{"compound": "bare monoclinic ZrO2(-111)", "system": "surface O atom (bonded to 3 Zr, and to Sn of the adsorbate; 0.4 Å below the adsorbate-free surface's top heavy atom) beside intact adsorbed Sn(NMe2)4, coverage 0.75 per nm²", "method": "r2SCAN ΔSCF on r2SCAN+rVV10 geometries", "remark": "its lab check passed, but had no case like this", "core-level O 1s binding energy (from the vacuum level of the adsorbate-free surface, calibrated to one measured line) [eV]": 534.93, "core-level O 1s binding-energy shift (relative to the substrate's own line) [eV]": -0.22, "initial-state part of the O 1s shift (relative to the substrate's own line) [eV]": -0.10, "final-state (screening) part of the O 1s shift (relative to the substrate's own line) [eV]": -0.12}
{"compound": "amorphous In-Zn mixed oxide with a molar In-to-Zn ratio of 5:1", "system": "In atom (with a share of the trapped electrons; neighbours O at 2.13, 2.25, 2.26 and 2.40 Å; nearest metal In at 2.89 Å; 1.94 Å from the defect) at an O vacancy with one H 3.7 Å away (charge -1; as H on metal; the missing O was bonded to 3 In; the metals nearest to the vacant site are In at 1.9 Å, In at 2.0 Å, In at 2.4 Å, In at 2.7 Å and Zn at 4.0 Å)", "method": "r²SCAN", "remark": "not checked against measurements; a learned potential made the glass; the structure isn't a minimum in HSE06; it may ionize in a larger cell; metals trap two of the electrons, and in HSE06 such forms are almost never as stable as charge +1; without the cell's charged background, about 0.2 eV higher per unit of positive charge; with the core hole its sign may differ", "initial-state In 1s binding-energy shift (relative to its element's mean in the defect-free film) [eV]": 0.34, "initial-state In 1s binding-energy shift (relative to the same atom without the defect) [eV]": 0.33}
{"compound": "CH3NCH2* on Si-terminated Mo5Si3(110)", "method": "rev-vdW-DF2", "zero-point energy change on adsorption [eV]": 0.08, "net Bader charge on the adsorbate [e]": -1.04, "work function change on adsorption (one adsorbate per 1.01 nm²) [eV]": -0.43, "highest harmonic wavenumber of the adsorbate [cm-1]": 3008}
{"compound": "hydroxylated α-cristobalite SiO2(101) (single silanols, 4.9 OH/nm²)", "system": "band of the O-H stretch of OH bonded to Hf (the 3rd highest in wavenumber of 3 such; one mode per cell) at the reacting site after the step O-Hf(NEtMe)(OH)2* + H2O → O-Hf(OH)3* + HNEtMe (earlier: Hf(NEtMe)4 binds at O-H and loses NEtMe as HNEtMe, then H2O replaces the grafted group's NEtMe with OH, releasing HNEtMe (twice)), 1.6 nm² cell", "method": "rev-vdW-DF2", "remark": "the product may have lower forms", "mean length of the stretching bonds [Å]": 0.973}
{"compound": "alpha-Al2O3", "space_group": "R-3c", "system": "Cr on Al's site, charge -2, spin 5/2, about C3 symmetry, nucleus: O with 4 Al at 1.84 to 1.99 Å, 3.14 Å from the atom with the most spin, mean of 3 alike", "method": "PBEsol on HSE06 geometries", "isotropic ¹⁷O hyperfine coupling a [MHz]": -1.63, "axial ¹⁷O hyperfine coupling b (A∥ = a + 2b) [MHz]": -0.43, "quadrupole coupling eQVzz/h of ¹⁷O [MHz]": 2.08, "net spin on the atom (in its Voronoi cell) [electrons]": 0.015}
{"compound": "H-covered (0001) surface of GaN", "system": "reaction GeH4(g) + H* → GeH3* + H2(g) (exchange with a surface group; the molecule's H atom bonds to the surface group's H atom, and the rest of the molecule stays on the surface) at a surface Ga atom, H on three top atoms in four, 1.05 nm² cell", "method": "r2SCAN+rVV10", "zero-point correction to the transition-state energy (relative to the separated reactants) [eV]": -0.04}
{"compound": "Ru(EtCp)2 adsorbed on aminated monoclinic HfO2(001), with 3.8 bridging NH2 and 3.8 bridging OH per nm²", "system": "coverage 0.95 per nm², intact", "method": "r2SCAN+rVV10", "remark": "not checked against measurements; the surface is metastable, as it has a lower form", "adsorption energy (negative if bound) [eV]": -0.95}
{"compound": "amorphous indium gallium zinc oxide with an atomic ratio of In:Ga:Zn = 3:1:1", "system": "O atom (bonded to 2 In and 2 Zn at 1.99 to 2.14 Å), defect-free, quenched sample 7", "method": "r2SCAN with semicore states", "remark": "such values missed their lab check; a learned potential made the glass; the sign means little, as η is near 1", "quadrupole coupling C_Q of ¹⁷O [MHz]": 2.47}
{"compound": "H interstitial near the interface between HfO2 and Ga-terminated GaAs(001)", "system": "0.7 Å into the amorphous HfO2 from interface 2, the lower cation-terminated (001) face of GaAs against HfO2, bonded to 1 O at charge +1, bonded to 1 O at charge -1", "method": "TASK", "remark": "one site in one model; one charge is only metastable; the H stays a proton, with its electrons on the stack's own atoms; the same calculation in HSE06 missed its lab check", "transition level above valence band of GaAs (+1/0) [eV]": 1.97}
{"compound": "an O vacancy near the interface of amorphous Al2O3 on ZnO(11-20)", "system": "5.3 Å into the amorphous Al2O3 from interface 2, at a site bonded to 3 Al, Fermi level at the VBM of ZnO, against O2 molecules", "method": "HISS", "remark": "one site in one model; a nearby site is lower; a lower state of another sort isn't counted; not converged with the cell's size; a lower structure may be missing; not checked against measurements", "formation energy (charge +2) [eV]": -1.52}
{"compound": "GaAs", "space_group": "F-43m", "system": "Ga vacancy at the Ga core of the 60° perfect dislocation, Burgers vector 1/2⟨110⟩, line along ⟨110⟩, glide plane (111), core structure: glide set, with a 5/7 ring and a single period, one defect per 16.0 Å of line", "method": "r²SCAN", "remark": "not checked against measurements", "transition level above the bulk valence band (+1/-1, in the bulk) [eV]": 0.19, "transition level above the bulk valence band (-1/-2, in the bulk) [eV]": 0.30, "transition level above the bulk valence band (-2/-3, in the bulk) [eV]": 0.53}
{"compound": "aqueous conversion of [Ti(OH)4(H2O)2] and C6H15NO3 into [Ti(C6H13NO3)(OH)2] with elimination of 4 H2O", "system": "ligand, in any protonation state: triethanolamine", "method": "ωB97M-V/SMD//B3LYP-D4 with no outer waters", "remark": "not checked against measurements, and ωB97M-V/SMD's mean absolute error on binding constants is 9.3 log units", "log10 of the equilibrium constant at 25 °C": 14.2, "standard Gibbs energy of reaction at 25 °C [kJ/mol]": -80.8}
{"compound": "monoclinic HfO2(010) sandwiched between TiN(001) electrodes", "system": "N atom (bonded to 4 Ti at 2.05 to 2.10 Å and 1 La at 2.52 Å; bonded to the added La; in the electrode's outer plane) at La on Ti's site (1.0 Å outside the electrode's outer plane) in a stack", "method": "LAK ΔSCF on r2SCAN geometries", "remark": "atoms' shifts narrowly missed their lab check; one small model of the interface; the stack has a lower, rebuilt form; includes a wider rearrangement of the stack", "core-level N 1s binding energy (from the Fermi level, calibrated to one measured line) [eV]": 396.27, "core-level N 1s binding-energy shift (relative to the mean line inside the electrode without the defect) [eV]": -0.69}
{"compound": "β-Si3N4(0001) covered with NH2 (6.0 nm⁻²) and NH (6.0 nm⁻²)", "system": "band of the skeletal bend at Si bonded to C, N and two O (mixed with the Si-C stretch of C bonded to two C and Si; the highest in wavenumber of 3 such; one mode per cell) at the reacting site after the step N-H* + SiPh(OMe)3 → N-SiPh(OMe)2* + MeOH, 1.5 nm² cell", "method": "rev-vdW-DF2", "remark": "such values missed their lab check in r2SCAN+rVV10; the product may have lower forms", "harmonic wavenumber [cm-1]": 720}
{"compound": "AlN", "space_group": "P63mc", "system": "ordered alloy with Y on 1 of 4 Al sites, wurtzite structure, neutral Al3YN4 cell of symmetry P3m1, Y fills whole (0001) planes, in tension along [0001], other stresses relaxed", "method": "r²SCAN", "remark": "the cell distorts with no load, and only one orientation of that was followed; a plane has slipped, so the cell is no longer wurtzite", "volume change (at 13.8% tensile strain) [%]": 11.1, "volume change (at 15% tensile strain) [%]": 12.3, "volume change (at 16.2% tensile strain) [%]": 13.8, "volume change (at 17.5% tensile strain) [%]": 15.5}
{"compound": "bixbyite Sc2O3", "system": "F_O-Mg_Sc complex, charge 0, on the Sc site with 6 O at 2.12 Å", "method": "r²SCAN", "remark": "such values missed their lab check", "initial-state O 1s binding-energy shift from the perfect crystal (one atom 2.1 Å from the defect's centre) [eV]": -0.24, "initial-state O 1s binding-energy shift from the perfect crystal (one atom 2.2 Å from the defect's centre) [eV]": -0.24, "initial-state O 1s binding-energy shift from the perfect crystal (mean over 2 atoms 2.5 Å from the defect's centre) [eV]": -0.34, "initial-state O 1s binding-energy shift from the perfect crystal (one atom 3.1 Å from the defect's centre) [eV]": -0.34, "initial-state O 1s binding-energy shift from the perfect crystal (mean over 2 atoms 3.2 Å from the defect's centre) [eV]": 0.12, "initial-state O 1s binding-energy shift from the perfect crystal (one atom 3.5 Å from the defect's centre, the lower in value of 2 sorts there) [eV]": 0.04}
{"compound": "tungstenite (WS2)", "space_group": "P63/mmc", "system": "N_S-N_S complex, 2H polytype, at the measured lattice, charge 0, Cs symmetry, local vibrational mode: the highest of 8, shared by the defect's N and N", "method": "GGA-PBEsol", "harmonic wavenumber [cm-1]": 616}
{"compound": "a-Al2O3-coated a-SiO2", "system": "Al atom (bonded to 1 H at 1.65 Å and 3 O at 1.71 to 1.74 Å; bonded to the added H; 2.3 Å into the amorphous Al2O3 from the interface) at an O vacancy with added 2 H (charge +2; 3.0 Å into the amorphous Al2O3 from the interface) in a stack", "method": "HSE06 ΔSCF", "remark": "atoms' shifts narrowly missed their lab check; one small model of the interface; the frozen core made Al's shifts 12% off in test molecules", "core-level Al 2p binding-energy shift (relative to the same atom without the defect) [eV]": 1.19}
{"compound": "undercoordinated As with two Ga neighbours and one As neighbour near the Al2O3/GaAs(001) interface with an As-terminated GaAs", "system": "1.2 Å into the GaAs from interface 1, the upper As-terminated (001) face of GaAs against Al2O3, total charge 0, reaction: As• + HF → As-F + H", "method": "LC-ωPBE", "remark": "one path at one site in one model; the dangling bond's spin starts on another atom; the released atom ends up bonded, not free; an end point may not be fully relaxed; more than one step, with one saddle converged; not checked against measurements", "energy of the transition state relative to the neutral dangling bond alone and HF in the gas [eV]": 1.88}
{"compound": "Mo", "space_group": "Im-3m", "system": "cleavage along a (100) plane doped with Pb at Mo sites, 2.52 Pb per nm² or 1 per 4 primitive cells of the plane, neutral cell, cut between atomic planes 1.58 Å apart", "method": "r²SCAN", "remark": "not checked against measurements; r2SCAN probably overstates the clean faces' magnetism", "change in the rigid work of separation per Pb atom (from the pure crystal's) [eV]": -3.67, "peak traction (in rigid separation) [GPa]": 34.8, "relative change in the peak traction (from the pure crystal's) [%]": -18.8}
{"compound": "gaseous Mo(CO)6", "system": "name: hexacarbonylmolybdenum", "method": "binary-encounter-Bethe (BEB) theory on G0W0 levels//ωB97X-D3(BJ)", "remark": "not checked against measurements", "peak total electron-impact ionization cross section [Å²]": 23.6, "electron energy at the peak of the ionization cross section [eV]": 88}
{"compound": "shorted parallel-plate capacitor made of (0001)-oriented WZ Ga0.67Sc0.33N and (111)-oriented, vanadium-terminated VN electrodes", "system": "8 cation planes thick, ordered alloy with zigzag chains of the rarer cation, rock-salt VN strained to fit the film, single domain", "method": "PBEsol on r2SCAN+rVV10 geometries", "remark": "the same calculation in r2SCAN+rVV10 missed its lab check; an interface reacted; rough, as the potential in the film isn't linear; includes any change in the interface's bonding", "change in the electron barrier on polarization switching (pointing away from the electrode minus toward it) [eV]": -0.02}
{"compound": "4H-SiC", "system": "Mg_Si-S_C complex, 4H polytype, charge +1, spin 1/2, on the quasi-cubic site of C and the quasi-cubic site of Si, about C1 symmetry, nucleus: Si with 4 C at 1.85 to 1.89 Å, 1.85 Å from the atom with the most spin", "method": "DD-PBE0 on HSE06 geometries", "net spin on the atom (in its Voronoi cell) [electrons]": 0.005}
{"compound": "2H-MoS2 (P63/mmc) with Se on 6.25% of the S sites (2.3×10²¹ cm⁻³)", "system": "bulk layered crystal, periodic array of neutral dopants, at the undoped r2SCAN+rVV10 lattice, no spin-orbit coupling", "method": "LAK on r2SCAN+rVV10 geometries", "remark": "not checked against measurements", "number of free carriers per dopant in the host's bands": 0.00}